Computed values

Formula, Space group, experimental value, Theory, Remark, Result
B2 MgAg, "Pm-3m, no. 221", "C44 = 48 GPa (B2, single crystal, 298 K)", DFT (PBE), -, elastic constant C44 48.91 GPa; Poisson's ratio (Hill average) 0.311; longitudinal speed of sound in a polycrystal 4.130 km/s; transverse speed of sound in a polycrystal 2.163 km/s; elastic Debye temperature 272.3 K
LaCuMo2O6, "P4/mmm, no. 123", -, CHGNet 0.3.0 (machine-learned potential), doubtful: the cell is unstable against strain in DFT, elastic constant C44 7.83 GPa; Poisson's ratio (Hill average) 0.453; longitudinal speed of sound in a polycrystal 5.358 km/s; transverse speed of sound in a polycrystal 1.568 km/s; elastic Debye temperature 226.0 K
Ti2PN, "P4/mmm, no. 123", -, PET-OMat-S (machine-learned potential), -, elastic constant C44 64.45 GPa; Poisson's ratio (Hill average) 0.282; longitudinal speed of sound in a polycrystal 8.153 km/s; transverse speed of sound in a polycrystal 4.489 km/s; elastic Debye temperature 638.0 K
La2FeAlO6, R-3, -, PET-OMat-S (machine-learned potential), -, elastic constant C44 87.60 GPa; Poisson's ratio (Hill average) 0.017; longitudinal speed of sound in a polycrystal 5.261 km/s; transverse speed of sound in a polycrystal 3.688 km/s; elastic Debye temperature 527.6 K
Cd3SSeTe, "P3m1, no. 156", -, Stillinger-Weber (force field), -, elastic constant C44 26.49 GPa; Poisson's ratio (Hill average) 0.268; longitudinal speed of sound in a polycrystal 3.948 km/s; transverse speed of sound in a polycrystal 2.224 km/s; elastic Debye temperature 240.8 K
ordered Ga0.25Sc0.25Al0.5N, "R-3m, no. 166", -, PET-OMat-S (machine-learned potential), -, elastic constant C44 128.5 GPa
SnSiO4, P-3m1, -, MACE-MPA-0 (machine-learned potential), -, elastic constant C44 3.58 GPa; Poisson's ratio (Hill average) 0.425
InGa4AlP6, P3m1, -, PET-MAD-S 1.6 (machine-learned potential), -, elastic constant C44 36.79 GPa